formula; case; method; remark; result
reaction [CH3][N]1[Si]2[N]([CH3])[C]12[CH3]* → cyclo[C(CH3)(NCH3)N(CH3)Si]* on Ru(10-11); -; harmonic transition-state theory on optB88-vdW//rev-vdW-DF2; "the same calculation in rev-vdW-DF2 missed its lab check on barriers; a pose with a barely broken bond is lower; further bonds break past the saddle"; log10 of the backward rate constant in s⁻¹ (300 °C) 9.8
YF3(010); reaction Y(C2H5)* + 2 F* → Y vacancy + YF2(C2H5)(g) at a top Y atom (originally bonded to 8 F), 1.66 nm² cell; r²SCAN+rVV10; not checked against measurements; desorption energy of the etch product 6.35 eV